compound, symmetry, theory, remark, result
Pd8Si2P, C2/m, PET-OMat-S (machine-learned potential), -, lowest zone-center optical phonon frequency (negative if imaginary) 60.59 cm^-1
Bi2S2Se, Immm, LDA, doubtful: it includes the strain energy of another functional's geometry, formation enthalpy -0.35 eV per atom
ordered Cd0.2Hg0.2Zn0.6Te, R3m, HSE06, -, calculated widest gap in the density of states around E_F 1.173 eV; calculated energy separation between the highest filled and lowest empty states 1.173 eV
Cs5CuBi2, R-3m, r2SCAN, -, average electron effective mass 0.19 m0